crystal  symmetry  system  functional  remark  smallest-magnitude principal value of the ²⁹Si hyperfine tensor [MHz]  ²⁹Si A-tensor principal component of second-largest magnitude [MHz]  largest-magnitude principal value of the ²⁹Si hyperfine tensor [MHz]
silicon-I  -  Sn<sub>Si</sub>-Zn<sub>Si</sub> associate, charge -1, spin 1/2, about C3v symmetry, nucleus: Si with 4 Si at 2.35 to 2.36 Å, 3.91 Å from the atom with the most spin, mean of 3 alike  HSE06  the isotropic part lacks core polarization  -11.4  -12.0  -22.9
low quartz (silica)  -  Zn<sub>Si</sub> center, charge -1, spin 1/2, about C2 symmetry, nucleus: Si with 4 O at 1.59 to 1.63 Å, 1.59 Å from the atom with the most spin, mean of 2 alike  HSE06  the isotropic part lacks core polarization  6.66  8.61  9.11
4H-silicon carbide  P6<sub>3</sub>mc  Ge<sub>Si</sub>-V<sub>C</sub> associate, 4H polytype, charge -1, spin 1/2, on the hexagonal site of C and the hexagonal site of Si, about C1 symmetry, nucleus: Si with 3 C at 1.88 to 1.91 Å, with the most spin  HSE06  the isotropic part lacks core polarization  -394  -397  -532